Computed values

nitrogen on the oxygen site with added hydrogen near the interface of a-Al2O3 on a-InGaZnO4, at a depth of 2.5 Å in amorphous InGaZnO4 from interface 1 by r2SCAN (remark: one site in one model; includes a wider rearrangement of the stack; the passivant doesn't stay bonded at the defect; not checked against measurements) -> binding energy with respect to atomic H (positive = exothermic binding), q = +5 → +5 3.39 eV
In_Si with additional H near the SiO2/Si(001) interface of model 3, located in Si, interface 1 at a distance of 3.4 Å by r2SCAN (remark: one site in one model; not checked against measurements) -> E_b vs. free H atom (E_F = E_V of Si, positive if bound) 2.44 eV, H binding energy with respect to the isolated atom, Fermi energy at the centre of the Si band gap (positive if binding is favourable) 2.06 eV, hydrogen binding energy referenced to the free atom for a Fermi level at the silicon conduction band edge (positive when bound) 1.68 eV
an N dangling bond (backed by two Si) with added H near the interface of Si3N4 on the polar faces of GaN, 4.6 Å into the amorphous Si3N4 from interface 2, the N face, (000-1), of GaN against Si3N4 by HISS (remark: one site in one model; a lower structure may be missing; not checked against measurements) -> energy cost of removing the bound H as a free atom with E_F at mid-gap of GaN 4.51 eV, BE w.r.t. free H atom (positive = bound, E_F at GaN CB edge) 2.49 eV
V_O with added H near the a-La2O3/a-SiO2 interface, at a depth of 6.1 Å in amorphous La2O3 from interface 1 by HSE06 (remark: one site in one model; a nearby site is lower; a lower state of another sort isn't counted; a lower structure may be missing; the passivant doesn't stay bonded at the defect; its depth differs with its charge; not checked against measurements) -> binding energy with respect to atomic H (positive = exothermic binding), q = +2 → +2 2.59 eV, E_bind of H (isolated-atom reference, positive = stable against loss of the atom), E_F at the amorphous La2O3 VBM 5.96 eV, binding energy of H relative to a free H atom (positive if bound), Fermi level at midgap of amorphous La2O3 3.60 eV